tetragonal Zr<sub>3</sub>Fe(110) surface in P4/mmm, #123, 9.0 Å film by DFT (PBEsol) (remark: doubtful) -> magnetization M 0.05 μ_B/atom
tetragonal GdAu<sub>2</sub>Si<sub>2</sub> in I4/mmm, #139 by DFT (r2SCAN) -> magnetization M 1.40 μ_B/atom